{"formula": "a-SiO2 with 4.1 surface OH sites per nm²", "case": "band of the bend of OH bonded to Si (mixed with the motion of the slab's own bonds; the lower in wavenumber of 2 such; one mode per cell) at the reacting site before the step O-H* + SiPh(OMe)3 → O-SiPh(OMe)2* + MeOH, 1.5 nm² cell", "xc": "rev-vdW-DF2", "remark": "not checked against measurements; one small patch, and a learned potential made the glass; less sure, as it couples to atoms that were held", "infrared intensity I⊥ (per cell, field perpendicular to the surface plane) [km/mol]": 20}
{"formula": "a-InGaZnO4 with 6.9 surface OH sites per nm²", "case": "band of the torsion of CH3 bonded to C (mixed with the skeletal bend at N bonded to two C and Si; one mode per cell) at the reacting site before the step O-SiH2(NEt2)* + H2O → O-SiH2(OH)* + HNEt2 (earlier: SiH2(NEt2)2 binds at O-H and loses NEt2 as HNEt2), 1.2 nm² cell", "xc": "DFT-PBEsol", "remark": "not checked against measurements; one small patch, and a learned potential made the glass", "infrared intensity I⊥ (per cell, field perpendicular to the surface plane) [km/mol]": 0.1}
{"formula": "Si(110) slab with H atoms on the remaining surface sites", "case": "band of the bend of SiH bonded to Si (mixed with the bend of SiH bonded to three Si; one mode per cell) at the reacting site after the step SiH2CH3* → SiH* + CH4(g) (at two bonded surface atoms (Si-SiH2CH3 and Si-H)), 1.3 nm² cell", "xc": "r2SCAN+rVV10", "remark": "not checked against measurements; the product may have lower forms", "infrared intensity I⊥ (per cell, field perpendicular to the surface plane) [km/mol]": 0.5}
{"formula": "otherwise hydrogen-passivated Si0.25Ge0.75(001)-2×1 surface", "case": "band of the rock of SiH3 bonded to Si (mixed with the motion of the slab's own bonds; 4 modes per cell) at the reacting site after the step Si2H6(g) → SiH3* + SiH3* (at the two atoms of one dimer (bare Si and bare Si)), 2.5 nm² cell", "xc": "rev-vdW-DF2", "remark": "not checked against measurements; the product may have lower forms", "infrared intensity I⊥ (per cell, field perpendicular to the surface plane) [km/mol]": 0.8}
{"formula": "Ru(0001) (clean)", "case": "band of the C-H stretch of CH2 bonded to three Ru (the higher in wavenumber of 2 such; one mode per cell) at the reacting site after the step Me* → CH2* + H* (earlier: Me is adsorbed alone), 1.0 nm² cell", "xc": "rev-vdW-DF2", "remark": "not checked against measurements; the product may have lower forms", "infrared intensity I⊥ (per cell, field perpendicular to the surface plane) [km/mol]": 0.9}
{"formula": "Ir(111) (clean)", "case": "band of the C-C stretch of CH bonded to two C and Pt (mixed with the bend of CH bonded to two C and Pt; bend of CH bonded to two C, Ir and Pt; the highest in wavenumber of 3 such; one mode per cell) at the reacting site after the step Pt(MeCp)Me3 → C9H15Pt* + H* (Pt(MeCp)Me3 dissociates at a C-H bond of the ring's methyl), 1.0 nm² cell", "xc": "rev-vdW-DF2", "remark": "not checked against measurements; the product may have lower forms", "infrared intensity I⊥ (per cell, field perpendicular to the surface plane) [km/mol]": 0.4}
{"formula": "Mo(110) (clean)", "case": "band of the antisymmetric deformation of CH3 bonded to three Mo (mixed with the umbrella of CH3 bonded to three Mo; the lower in wavenumber of 2 such; one mode per cell) at the reacting site after the step Pt(MeCp)Me3 → Pt(MeCp)Me2* + Me*, 1.1 nm² cell", "xc": "r2SCAN+rVV10", "remark": "not checked against measurements; other bonds also changed, which the equation doesn't show; the product may have lower forms", "infrared intensity I⊥ (per cell, field perpendicular to the surface plane) [km/mol]": 2.7}
{"formula": "hydroxylated α-Al2O3(0001), with 15.3 bridging OH per nm²", "case": "band of the Al-O stretch of OH bonded to two Al and Ru (2 modes per cell) at the reacting site after the step O-H* + Ru(EtCp)2 → O-Ru(EtCp)* + EtCpH, 1.4 nm² cell", "xc": "rev-vdW-DF2", "remark": "not checked against measurements; the product may have lower forms; less sure, as it couples to atoms that were held", "infrared intensity I⊥ (per cell, field perpendicular to the surface plane) [km/mol]": 67}
{"formula": "β-Si3N4(0001) with 6.0 NH2 and 6.0 NH per nm²", "case": "band of the C-O stretch of CO bonded to Ru (the lower in wavenumber of 2 such; one mode per cell) at the reacting site after the step Ru(chd)(CO)3 → Ru(chd)(CO)2* + CO (chd = 1,3-cyclohexadiene), 1.5 nm² cell", "xc": "DFT-PBEsol", "remark": "not checked against measurements; the product may have lower forms", "infrared intensity I⊥ (per cell, field perpendicular to the surface plane) [km/mol]": 1.7}
{"formula": "bare Cu(111)", "case": "band of the bend of NH bonded to C and two Cu (the 2nd highest in wavenumber of 4 such; one mode per cell) at the reacting site after the step aniline → NHPh* + H* (aniline dissociates at a bond to H), 0.9 nm² cell", "xc": "rev-vdW-DF2", "remark": "not checked against measurements; the product may have lower forms", "infrared intensity I⊥ (per cell, field perpendicular to the surface plane) [km/mol]": 5.8}
{"formula": "fully passivated Ge(100)-2×1 with one SH on each dimer atom along one side of the row and one H on each along the other", "case": "band of the Ge-S stretch of S bonded to Ge and Hf (mixed with the Hf-S stretch of S bonded to Ge and Hf; one mode per cell) at the reacting site after the step S-H* + HfCl4 → S-HfCl3* + HCl, 1.3 nm² cell", "xc": "rev-vdW-DF2", "remark": "not checked against measurements; the product may have lower forms", "infrared intensity I⊥ (per cell, field perpendicular to the surface plane) [km/mol]": 15}
{"formula": "W(110) (clean)", "case": "band of the C-H stretch of CH bonded to two C and W (mixed with the C-H stretch of CH bonded to two C and two W; 2 modes per cell) at the reacting site after the step RuCp2 → Ru(C5H5)* + C5H5*, 1.1 nm² cell", "xc": "r2SCAN+rVV10", "remark": "not checked against measurements; the product may have lower forms", "infrared intensity I⊥ (per cell, field perpendicular to the surface plane) [km/mol]": 1.3}
{"formula": "amine-functionalized monoclinic HfO2(001) (3.8 bridging NH2 per nm², 3.8 bridging OH per nm²)", "case": "band of the Mo-O stretch of O bonded to Mo (one mode per cell) at the reacting site after the step N-H* + MoO2Cl2 → N-MoO2Cl* + HCl, 1.1 nm² cell", "xc": "DFT-PBEsol", "remark": "not checked against measurements; the product may have lower forms; rough, from few k-points", "IR intensity per cell summed over both in-plane directions [km/mol]": 35}
{"formula": "hydroxylated MgO(111), with 13.1 bridging OH per nm²", "case": "band of the O-H stretch of OH bonded to three Mg (9 modes per cell) at the reacting site before the step O-H* + Hf(NMe2)4 → O-Hf(NMe2)3* + HNMe2, 0.9 nm² cell", "xc": "r2SCAN+rVV10", "remark": "not checked against measurements", "infrared intensity I⊥ (per cell, field perpendicular to the surface plane) [km/mol]": 20}